Computed values

compound, case, method, remark, result
amorphous InGaZnO4, "reaction Zn-O + H2S → Zn-SH + H-O of one molecule with one Zn-O bond, at one 1.97 Å bond picked for a low transition state and for a low product, with the attacked Zn bonded to 4 O, and the leaving O to 2 Zn and 2 In at angles of 84°, 113° and 166° to the bond", transition-state theory on r²SCAN+rVV10, not checked against measurements; a learned potential made the glass; other bonds change too; may be several orders of magnitude too high; the search is unsure in glasses with a metal; the attacked bond doesn't fully break; no tunnelling or back reaction, "log10 of the rate in s⁻¹, normalized per bond, at the equilibrium gas loading for 1 bar and 25 °C -15.9"
glassy Y2Si2O7, "reaction Si-O + NH3 → Si-NH2 + H-O of one molecule with one Si-O bond, single reaction site chosen for low E_product, 1.65 Å bond, first shell of attacked Si: 4 O, of leaving O: 1 Si and 2 Y, θ at O = 92° and 122° relative to the bond", transition-state theory on r²SCAN+rVV10, "not checked against measurements; a learned potential made the glass; other bonds change too; the search is unsure in glasses with a metal; rough, as the saddle's unstable mode wasn't resolved; no tunnelling or back reaction", "log10 of the rate in s⁻¹, normalized per bond, at the equilibrium gas loading for 1 bar and 400 °C -12.2; log10 of the rate in s⁻¹, normalized per bond, at the equilibrium gas loading for 1 bar and 900 °C -5.3"